A Ga atom (bonded to 5 O; 3.86 Å from the defect) at an O vacancy (charge 0; the missing O was bonded to 1 In and 2 Ga; nearest metals Ga at 1.4 Å, In at 2.0 Å, Ga at 2.7 Å, Ga at 2.9 Å and Ga at 3.3 Å) in amorphous In-Ga oxide (In:Ga = 1:5) was studied in r2SCAN meta-GGA (remark: not checked against measurements; a learned potential made the glass; with the core hole its sign may differ), where its Ga 1s binding energy shift in the initial-state approximation, relative to the Ga mean in the pristine film equals 0.07 eV and its Ga 1s binding energy shift in the initial-state approximation, relative to the same atom without the defect equals 0.10 eV.
An O atom (neighbours Ga at 1.79 Å (which has 4 O), Ga at 1.85 Å (3 O), Zn at 1.95 Å (4 O); 3.06 Å from the defect) at an O vacancy holding one H (charge 0; as H on metal; the missing O was bonded to 1 Ga and 2 Zn; nearest metals Zn at 1.8 Å, Ga at 1.9 Å, Zn at 2.0 Å, Zn at 2.7 Å and Zn at 3.3 Å) in amorphous InGaZnO4 was studied in r2SCAN meta-GGA (remark: not checked against measurements; a learned potential made the glass; it may ionize in a larger cell; this form is never the stable one in HSE06), where its isotropic hyperfine interaction constant of the ¹⁷O nucleus equals -81.3 MHz, its principal ¹⁷O HFCC (smallest in magnitude) equals -73.7 MHz, its intermediate-magnitude principal value of the ¹⁷O hyperfine tensor equals -74.2 MHz and its ¹⁷O hyperfine tensor eigenvalue of greatest magnitude equals -96.1 MHz.
A C atom (bonded to 3 H and C; 4.4 Å above the adsorbate-free surface's top heavy atom) of intact adsorbed acetylacetone (enol) on hydroxylated monoclinic HfO2(001), with 7.6 bridging OH per nm² (coverage 0.95 per nm²) was studied in PBEsol ΔSCF on r²SCAN+rVV10 geometries (remark: its lab check passed, but had no case like this; at best metastable, as a reacted form is lower), where its C 1s core-level binding energy (CLBE, from the surface's pre-adsorption vacuum level, aligned to one measured peak) equals 290.86 eV.
An N atom (in C2H6N; bonded to 2 C, and to Ge of the surface) of the adsorbed product of the step ZrCp(NMe2)3 → Zr(C5H5)(NMe2)2* + NMe2* on bare Ge(100) in the p(2×2) buckled-dimer reconstruction (adsorbed at a surface density of 0.78 × 10¹⁴ per cm²) was studied in HSE06 ΔSCF on r²SCAN+rVV10 geometries (remark: its lab check passed, but had no case like this; the product may have lower forms), where its N 1s core-level binding energy (CLBE, from the surface's pre-adsorption vacuum level, aligned to one measured peak) equals 402.50 eV.
Within DD-PBE0 on HSE06 geometries, the B_Si-S_O associate in alpha-quartz SiO₂ (space group P3₂21) (charge +2, spin 1/2, about C1 symmetry, nucleus: O with 1 B at 1.33 Å and 1 Si at 1.65 Å, 2.96 Å from the atom with the most spin) is found to have a ¹⁷O isotropic hyperfine coupling constant of -8.46 MHz, a ¹⁷O anisotropic HFCC A_aniso (A∥ = A_iso + 2A_aniso) of -2.65 MHz, an electric quadrupole interaction constant eQV_zz/h of O-17 of -6.29 MHz and a N↑ − N↓ in the atom's Voronoi cell of 0.020 electrons.
An O atom (bonded to 3 In and 1 Ga at 1.90 to 2.35 Å) in amorphous InGaO_x (In/Ga = 2/1) (no defects, quench #4) was studied in LAK on r²SCAN geometries (remark: such values missed their lab check; a learned potential made the glass), where its ¹⁷O quadrupole coupling C_Q (eQV_zz/h) equals -2.37 MHz.
a parallel-stacked heterobilayer of PtS₂ on GaS sliding from the AbbA BcA to the AbbA CaB configuration (stacking order: bottom → top, anions: uppercase, in-plane lattices: strained to match) was studied in optB86b-vdW (remark: not checked against measurements), where its peak interlayer shear stress (out of AbbA BcA stacking) equals 426 MPa.
Within optB88-vdW on rev-vdW-DF2 geometries, an ordered monolayer of the thiol C18H38S (R-SH → RS* + ½ H2, R = octadecyl) on pristine (111) facet of Al (4.15 molecules/nm², 2 per cell) (remark: not checked against measurements; a thicker slab binds a little more weakly) is found to have a SAM formation energy per molecule vs the unfunctionalized surface and gas-phase precursor (negative if exothermic) of -3.25 eV.
The Nb_Si defect in 4H-SiC (4H polytype, charge -1, spin 1, on the quasi-cubic site of Si, about C3v symmetry, nucleus: C with 3 Si at 1.83 to 1.84 Å and 1 Nb at 2.08 Å, 2.08 Å from the atom with the most spin, mean of 3 alike) was studied in HSE06 hybrid DFT, where its ¹³C hyperfine A-tensor eigenvalue closest to zero equals -5.40 MHz, its A(¹³C) principal value (second largest in magnitude) equals -8.47 MHz, its largest-magnitude principal value of the ¹³C hyperfine tensor equals -9.26 MHz and its core spin-polarisation contribution to the ¹³C Fermi contact term equals 0.47 MHz.
Pt in solid solution in hexagonal MoC (space group P-6m2) (chemical-potential range limited by precipitation of the pure elements or by vacancies forming spontaneously, without other compounds as competing phases) was studied in PBEsol on r²SCAN geometries (remark: not checked against measurements), where its equilibrium interstitial diffusion activation energy Q in the Mo-rich limit, measured from its lowest-energy site equals 8.77 eV and its equilibrium interstitial diffusion activation energy Q in the C-rich limit, measured from its lowest-energy site equals 9.22 eV.
Within rev-vdW-DF2, cyclo[C(O)CCH₂CHCCCH₂CH₂]* → cyclo[C(O)CCHCHCCCH₂CH₂]* + H* on Ir(100) (remark: this method missed its lab check) is found to have a forward activation barrier from the adsorbed reactant of 0.69 eV.
Within LAK ΔSCF on r²SCAN geometries, an O atom (neighbours In at 2.04 Å (which has 6 O), In at 2.08 Å (5 O), In at 2.23 Å (3 O); 2.43 Å from the defect) at an O vacancy with one H 2.8 Å away (charge -1; as H on metal; the missing O was bonded to 3 In; the metals nearest to the vacant site are In at 1.4 Å, Zn at 2.0 Å, Zn at 2.4 Å, In at 2.5 Å and Zn at 3.2 Å) in amorphous InZnO_x (In/Zn = 2/1) (remark: not checked against measurements; a learned potential made the glass; the structure isn't a minimum in HSE06; it may ionize in a larger cell; metals trap two of the electrons, and in HSE06 such forms are almost never as stable as charge +1; without the cell's charged background, about 0.2 eV higher per unit of positive charge) is found to have a ΔEB(O 1s) with respect to the pristine-film O average of -0.19 eV.
Within HSE06 ΔSCF on r²SCAN+rVV10 geometries, a surface O atom (bonded to 3 In, and to Ga of the adsorbate; 0.4 Å below the adsorbate-free surface's top heavy atom) beside the adsorbed product of the step O-H* + GaEt3 → O-GaEt2* + C2H6 on OH-terminated bixbyite In₂O₃(111) with a bridging OH density of 3.4 nm⁻² (adsorbed at a surface density of 0.56 × 10¹⁴ per cm²) (remark: its lab check passed, but had no case like this; the product may have lower forms) is found to have an O 1s core-level binding energy (CLBE, from the surface's pre-adsorption vacuum level, aligned to one measured peak) of 534.08 eV and an O 1s BE shift from the substrate signal of 0.25 eV.
the reaction SiH2Cl2* → SiHCl2* + H* on Ni-terminated δ-Ni2Si(100) (axes b < a < c) precovered with 2.9 PF3 per nm² (1.05 nm² cell) was studied in RPBE//rev-vdW-DF2 (remark: the layer rearranges into a higher form than its reference, and a lower one may exist), where its reverse barrier height, Eb,rev, from products at infinite separation on the surface equals 0.32 eV, its Ea,app (from the gas-phase reactant) equals -0.31 eV and its transition-state destabilization relative to the clean surface, both energies referenced to the gas (positive = less stable) equals 0.63 eV.
the reaction MoCp(CO)2(NO)* → MoCp(CO)2* + NO* on Mo(321) precovered with 10.8 NH per nm² (simulation cell of 1.67 nm² in the surface plane) was studied in harmonic transition-state theory on rev-vdW-DF2 (remark: this method missed its lab check on clean surfaces' barriers; the barrier may be far too high, as the path may not begin at the reactant's lowest pose; only an estimate, as no saddle converged; may be too fast, as any rise to the separated fragments isn't counted), where its log10(reaction probability per collision from the gas) at 300 °C, site blocking by the layer ignored equals -1.6.
Within harmonic transition-state theory on rev-vdW-DF2, Al(CH₃)₂Cl(ads) → Al(CH₃)₂(ads) + Cl(ads) over Cl-precovered (7.8 per nm²) Al/Ir-terminated IrAl(110) (simulation cell of 1.02 nm² in the surface plane) (remark: this method missed its lab check on clean surfaces' barriers; the layer rearranges into a higher form than its reference, and a lower one may exist; no saddle was found on the path; may be too fast, as any rise to the separated fragments isn't counted) is found to have a log10(reaction probability per collision from the gas) at 300 °C, site blocking by the layer ignored of -23.0.
Within a mean-field microkinetic model on rev-vdW-DF2 (worse than guessing on published processes), thermal ALD of NiAl on Al/Ni-terminated NiAl(110) from Ni(CH2CHCH2)Cp, then Al(CH3CH(CH2)CH3)3 (doses: 10 Pa for 2 s then 100 Pa for 10 s, with 5 s purges) (remark: this model missed its lab check; the model has no sink for the precursor's carbon, so any that stays limits growth; no growth of NiAl, with solid C favoured; that may be false, as this functional puts deposition too far uphill) is found to have a net areal density of Al atoms added per cycle at 100 °C of 0.00 atoms/nm² and a net areal density of Ni atoms added per cycle at 100 °C of 0.00 atoms/nm².
Sc on Ti's site in anatase TiO2 (space group I41/amd) (charge 0, spin 1/2, about C2v symmetry) was studied in DD-PBE0 on HSE06 geometries (remark: a lower, rearranged state exists), where its spin population summed over all O atoms equals 1.06 electrons, its spin population summed over all Sc atoms equals 0.00 electrons and its spin population summed over all Ti atoms equals -0.06 electrons.
Within HSE06 on r²SCAN geometries, an O atom (bonded to 2 Ga and 1 Zn; to 2 Ga and 2 Zn without the defect; 2.36 Å from the defect) at an O vacancy (charge 0; the missing O was bonded to 1 In and 2 Ga; nearest metals In at 1.3 Å, Ga at 1.8 Å, Ga at 2.4 Å, In at 3.3 Å and Zn at 3.5 Å) in a-InGaZnO (In:Ga:Zn = 2:3:1) (remark: such values missed their lab check; a learned potential made the glass) is found to have a ¹⁷O quadrupole coupling C_Q (eQV_zz/h) of 4.98 MHz.
Within PBEsol ΔSCF on r²SCAN+rVV10 geometries, a B atom (in BCl2; bonded to 2 Cl, and to 2 O of the surface) of reacted BCl3 (split into BCl2 (on Al and O) and Cl (on Al)) on bare a-Al₂O₃ (adsorbed at a surface density of 0.90 × 10¹⁴ per cm²) (remark: not checked against measurements; one small patch, and a learned potential made the glass; other products may be lower) is found to have a boron 1s core-electron binding energy shift (ΔCEBE) from B bonded to 3 Cl in gaseous BCl₃ of -0.75 eV.
α-MoO₃(010) (initially bare) after replacement of 3.1 O/nm² with 2 Cl per O (lateral cell area of 1.29 nm²) was studied in rev-vdW-DF2//r²SCAN+rVV10 (remark: a rebuilt layer, which a real surface needn't reach; the slab may be too thin), where its vacuum-level shift ΔE_vac from the unmodified surface, with the slab-interior potential as reference equals -0.73 eV.
Within ωB97X-D3(BJ), the reactant complex of the gas-phase protolysis CuI + (CH3)3CNH2 → Cu((CH3)3CNH) + HI (singlet) is found to have a hydrogen–iodine distance for the bond that the reaction forms of 4.80 Å and a Mayer bond order for the hydrogen–iodine bond established in the course of the reaction of 0.00.
A Zn atom (bonded to 4 O; 2.51 Å from the defect) at interstitial H (charge +1; as a hydroxyl; nearest metals Ga at 2.3 Å, Zn at 2.5 Å, Zn at 2.5 Å, Ga at 2.9 Å and Ga at 3.1 Å) in amorphous Ga-Zn oxide (Ga:Zn = 2:1) was studied in r2SCAN meta-GGA (remark: such values missed their lab check; a learned potential made the glass), where its ⁶⁷Zn NMR quadrupolar coupling parameter C_Q equals 15.6 MHz and its EFG asymmetry parameter η equals 0.73.
The Pt_Ce defect in cubic CeO₂ was studied in r²SCAN with HSE06 band edges (remark: a further charge may be stable), where its upper limit of the stable charge-state range equals 6 e and its lowest charge state that is stable equals -2 e.
the isolated-molecule (gas-phase) reaction Sn(N(CH₃)₂)4 + CH₃OH → Sn(N(CH₃)₂)3(CH₃O) + HN(CH₃)₂ was studied in r²SCAN-D4//ωB97X-D3(BJ) (remark: the same calculation in ωB97M-V missed its lab check on activation energies), where its activation enthalpy ΔH‡ at 298 K for the singlet pathway from isolated reactants equals -23.1 kJ mol⁻¹.
A freestanding (111) thin film (t = 0.76 nm) of cubic CoSi (space group P2₁3) (12 atomic layers, inequivalent faces, top face Co-terminated and cut 0.71 Å above the next Si layer, with an ordered F overlayer of 3 atoms/nm² on the top face) was studied in PBEsol on rescaled r²SCAN geometries (remark: not checked against measurements), where its surface binding energy per adsorbed F atom with respect to ½ F₂ (negative if favourable, not ZPE-corrected) equals -3.56 eV.
Within PBEsol on rescaled r²SCAN geometries, a free-standing 3.08 nm thick (001) film of Pt2Si (space group I4/mmm) (21 atomic layers, both faces Si-terminated, 300 K, current along [110]) (remark: not checked against measurements) is found to have a width-normalized ballistic conductance of 14.7 G₀/nm, a G_ballistic/A of 0.372 ×10¹⁵ S/m², a ratio of ballistic conductance per cross-sectional area to that of the bulk of 0.687 and a fraction of bulk conductivity at the same constant scattering time of 0.521.
Within G0W0@ωB97X-D3(BJ)//ωB97X-D3(BJ), gaseous Mo(C4H6)(CO) (name: (butadiene)(carbonyl)molybdenum) (remark: not checked against measurements) is found to have a binding energy of occupied level 1, counted from the highest, with levels of like energy grouped of 6.8 eV, a binding energy of occupied level 2, counted from the highest, with levels of like energy grouped of 7.1 eV, a binding energy of occupied level 3, counted from the highest, with levels of like energy grouped of 8.4 eV, a binding energy of occupied level 4, counted from the highest, with levels of like energy grouped of 9.9 eV, a binding energy of occupied level 5, counted from the highest, with levels of like energy grouped of 11.4 eV and a binding energy of occupied level 6, counted from the highest, with levels of like energy grouped of 12.9 eV.
The band of the bend of CH bonded to two C (the 5th highest in wavenumber of 7 such; 2 modes per cell) at the reacting site after the step Si-H* + CoCp2 → Si-C5H5* + CoH(C5H5) on Si(100)-(2×1):H with one H bonded to each Si of every dimer (lateral cell size 1.2 nm²) was studied in r²SCAN+rVV10 (remark: the product may have lower forms), where its harmonic freq. (intensity-weighted avg.) equals 931 cm⁻¹.
Cr on Al's site in wurtzite AlN (space group P63mc) (charge +1, spin 1, about C3v symmetry, nucleus: Al with 4 N at 1.87 to 1.94 Å, 3.07 Å from the atom with the most spin, mean of 3 alike) was studied in HSE06 hybrid DFT (remark: the isotropic part lacks core polarization), where its a_iso(²⁷Al) equals 7.95 MHz and its b(²⁷Al) = (A∥ − A_iso)/2 equals 1.06 MHz.
Within HSE06 hybrid DFT, K on Be's site in wurtzite BeO (space group P63mc) is found to have a nearest-neighbour K–O distance, charge state +1 of 2.11 Å, a displacement of K from the lattice site in charge state +1 of 0.18 Å, a nearest-neighbour K–O distance, charge state 0 of 2.08 Å, a displacement of K from the lattice site in charge state 0 of 0.20 Å, a nearest-neighbour K–O distance, charge state -1 of 2.16 Å and a displacement of K from the lattice site in charge state -1 of 0.09 Å.
the dissociation of adsorbed SiH₂Cl₂ into adsorbed SiHCl₂ and H on the I-covered, Si-terminated Mo₃Si(110) surface (5.9 I nm⁻²) (simulation cell of 1.35 nm² in the surface plane) was studied in RPBE//rev-vdW-DF2 (remark: not checked against measurements; an adsorbed state may be short-lived), where its surface reaction energy ΔE, each adsorbate in its own cell equals 2.00 eV.